Simulation summary

## a-HfO2 with a surface OH coverage of 6.7 per nm², reaction O-H* + Hf(MeCp)2Me2 → O-Hf(MeCp)Me2* + MeCpH (Hf(MeCp)2Me2 = dimethylbis(methylcyclopentadienyl)hafnium) at a full inhibitor layer of acetylacetone (enol) (bound by Hacac + OH* → C5H7O2* + H2O; 3.3 per nm²), less one molecule per cell,, 1.19 nm² periodic slab, gas held at 10 Pa
transition-state theory on ωB97M-V//r2SCAN+rVV10 results
remark: not checked against measurements; from a constrained structure, not a true saddle; one patch of a glass that a learned potential made; the final products' energy is unknown; with estimated vibrations
lg(r_net / s⁻¹) per site, competing pathways excluded, T = 150 °C: -42.3
lg(r_net / s⁻¹) per site, competing pathways excluded, T = 250 °C: -34.7
lg(r_net / s⁻¹) per site, competing pathways excluded, T = 350 °C: -29.6

## TiN (100), bare, reaction EtI → I* + C2H5* (EtI = iodoethane), 1.16 nm² periodic slab, gas held at 10 Pa
transition-state theory on optB88-vdW//r2SCAN+rVV10 results
remark: r2SCAN+rVV10 missed its lab check on sticking probabilities; no saddle was found; the product can fall back, so it assumes a further step that takes 1 s
lg(r_net / s⁻¹) per site, competing pathways excluded, T = 150 °C: 4.3
lg(r_net / s⁻¹) per site, competing pathways excluded, T = 250 °C: 4.3
lg(r_net / s⁻¹) per site, competing pathways excluded, T = 350 °C: 3.0
lg(r_net / s⁻¹) per site, competing pathways excluded, T = 450 °C: 0.9

## clean (110) facet of W, tetrakis(dimethylamido)hafnium adsorbed on a full inhibitor layer of (3-aminopropyl)triethoxysilane (bound by APTES → SiC7H18NO2* + C2H5O*; 1.3 per nm²), lateral cell area: 1.48 nm²
transition-state theory on r2SCAN+rVV10 results
remark: not checked against measurements; the reference layer relaxed to a lower form; with estimated vibrations
log10 k_des (k_des in s⁻¹) for desorption of the intact molecule at 150 °C: 11.9

## α-cristobalite SiO2(101) with a surface Si-H density of 4.9 nm⁻², reaction Si-H* + RuO4 → Si-(RuO4·H)*, lateral cell area: 1.63 nm²
optB88-vdW//r2SCAN+rVV10 results
remark: not checked against measurements
adsorbed-product state energy with respect to the isolated reactants: -2.87 eV